Task: estimate the PBEsol result for monoclinic Ti$_{8}$Si$_{2}$C$_{3}$N (space group Cm) (shear strain of +3% between the [001] and [010] directions).
Answer: average DOS within approximately ±0.4 eV of the Fermi level 0.468 states/eV per atom, energy relative to the unstrained structure 5.215 meV/atom and shear component of the stress tensor 4.553 GPa

Q: What does HISS give for rhombohedral Mn$_{2}$Ni$_{3}$AlS$_{8}$ (space group R$\bar{3}$m)?
A: The average DOS within approximately ±0.4 eV of the Fermi level is 0.258 states/eV per atom, the spin polarization near the Fermi level is -78.56 % and the largest atomic spin magnetic moment is 4.434 μ_B.

Q: What does PBEsol give for tetragonal Ca$_{2}$YFe$_{3}$O$_{8}$ (space group P4/mmm)?
A: The average DOS within approximately ±0.4 eV of the Fermi level is 0.382 states/eV per atom, the spin polarization near the Fermi level is -55.34 % and the largest atomic spin magnetic moment is 2.858 μ_B.

Q: What does r2SCAN give for FeCo3Pd (space group P-1)?
A: The average DOS within approximately ±0.4 eV of the Fermi level is 0.795 states/eV per atom, the spin polarization near the Fermi level is -68.58 % and the largest atomic spin magnetic moment is 2.970 μ_B.

Q: What does LDA give for C26H12Br4GaS14 (space group P21/m) (+0.8% biaxial strain in the (001) plane)?
A: The average DOS within approximately ±0.4 eV of the Fermi level is 0.058 states/eV per atom.

Task: estimate the HSE06 result for orthorhombic B$_{5}$Al$_{3}$PSb$_{7}$ (space group Pmm2) (-2.4% [100] uniaxial strain).
Answer: average DOS within approximately ±0.4 eV of the Fermi level 0.048 states/eV per atom

Q: What does HSE06 give for rhombohedral In$_{4}$SbAs$_{3}$Sn$_{4}$S$_{4}$ (space group R3m)?
A: The average DOS within approximately ±0.4 eV of the Fermi level is 0.089 states/eV per atom.

Q: What does PBEsol give for monoclinic Au$_{7}$Ag$_{2}$In$_{2}$ (space group C2/m)?
A: The average DOS within approximately ±0.4 eV of the Fermi level is 0.316 states/eV per atom.

Q: What does GFN1-xTB (tight binding) give for trigonal NbW$_{3}$S$_{3}$Se$_{5}$ (space group P3m1) (-2% (0001) biaxial strain) (remark: doubtful: it relaxed to a cell whose proportions differ from the given one's by over 8%)?
A: The average DOS within approximately ±0.4 eV of the Fermi level is 0.428 states/eV per atom, the energy relative to the unstrained structure is 8.759 meV/atom and the average in-plane stress (tensile positive) is -4.043 GPa.

Q: What does MVS give for monoclinic ordered Ta$_{0.5}$Nb$_{0.5}$N (space group Pm) (Pm ordering, 42% unlike pairs)?
A: The average DOS within approximately ±0.4 eV of the Fermi level is 0.108 states/eV per atom.

Q: What does revTPSS give for trigonal ordered Sc$_{4.5}$Al$_{1.5}$N (space group P$\bar{3}$m1) (at 16 GPa) (remark: doubtful: the average over energy may be far from the value at the Fermi level itself, and can even change the other way)?
A: The average DOS within approximately ±0.4 eV of the Fermi level is 0.682 states/eV per atom.

Q: What does mBEEF give for monoclinic Y$_{6}$AsP$_{4}$Bi (space group C2/m) (uniaxially strained by +1.6% along [001], zero transverse strain)?
A: The average DOS within approximately ±0.4 eV of the Fermi level is 0.092 states/eV per atom.

Q: What does r2SCAN give for cubic Y$_{2}$SbTe (space group Fd$\bar{3}$m)?
A: The average DOS within approximately ±0.4 eV of the Fermi level is 0.392 states/eV per atom and the ΔE relative to the R$\bar{3}$m configuration is -0.020 meV/atom.

Task: estimate the SOGGA result for rhombohedral SnGeSeTe (space group R$\bar{3}$m) (R$\bar{3}$m ordering, 25% unlike pairs).
Answer: average DOS within approximately ±0.4 eV of the Fermi level 0.102 states/eV per atom

Q: What does optB86b-vdW give for CrAu3 (space group P63/mmc) (spins up-up-down-down)?
A: The average DOS within approximately ±0.4 eV of the Fermi level is 0.489 states/eV per atom, the largest atomic spin magnetic moment is 3.705 μ_B and the total energy with respect to the solution started from parallel spins is -70.61 meV per Cr atom.

Q: What does r2SCAN give for orthorhombic MnFe$_{8}$Pd$_{2}$Ni (space group Pmm2) (-1.2% [001] uniaxial strain)?
A: The average DOS within approximately ±0.4 eV of the Fermi level is 0.736 states/eV per atom, the spin polarization near the Fermi level is -58.86 % and the largest atomic spin magnetic moment is 3.190 μ_B.

Q: What does HSE12s give for tetragonal PdNi$_{12}$Ag$_{3}$ (space group P4/mmm) (remark: doubtful: the cells may be in different spin or electronic states, so their differences needn't come from the stated change)?
A: The average DOS within approximately ±0.4 eV of the Fermi level is 0.377 states/eV per atom, the spin polarization near the Fermi level is -49.28 % and the largest atomic spin magnetic moment is 1.245 μ_B.

Q: What does r2SCAN give for tetragonal Ti$_{8}$LiPdZn$_{2}$ (space group I4/mmm)?
A: The average DOS within approximately ±0.4 eV of the Fermi level is 0.782 states/eV per atom.

Task: estimate the r2SCAN result for Fe2Co5Ni5 (space group C2/m) (+0.5% biaxial strain in the (010) plane).
Answer: average DOS within approximately ±0.4 eV of the Fermi level 0.811 states/eV per atom, spin polarization near the Fermi level -67.07 % and largest atomic spin magnetic moment 2.998 μ_B

Task: estimate the OFR2 result for hexagonal Cr$_{2}$Cu$_{3}$Ge (space group P6$_{3}$/mmc) (remark: not the ground state).
Answer: average DOS within approximately ±0.4 eV of the Fermi level 0.640 states/eV per atom, spin polarization near the Fermi level 30.74 % and largest atomic spin magnetic moment 3.608 μ_B

Task: estimate the r2SCAN+rVV10 result for monoclinic Cr$_{3}$WB$_{4}$ (space group Pc).
Answer: average DOS within approximately ±0.4 eV of the Fermi level 0.534 states/eV per atom

Task: estimate the HLE17 result for trigonal ordered Hf$_{0.5}$Ti$_{1.5}$Sn (space group P$\bar{3}$m1) (P$\bar{3}$m1 ordering, 43% unlike pairs).
Answer: average DOS within approximately ±0.4 eV of the Fermi level 0.947 states/eV per atom

Task: estimate the r2SCAN result for monoclinic CoCuNi$_{4}$Al$_{8}$ (space group P2/m).
Answer: average DOS within approximately ±0.4 eV of the Fermi level 0.308 states/eV per atom

Task: estimate the r2SCAN result for rhombohedral InGaB$_{5}$Sb$_{7}$ (space group R3m).
Answer: average DOS within approximately ±0.4 eV of the Fermi level 0.165 states/eV per atom